Q: What does rev-vdW-DF2 give for WZrSTe3 (P3m1, #156) (remark: doubtful)?
A: The density of states within about 0.2 eV of the Fermi level is 0.376 states/eV per atom.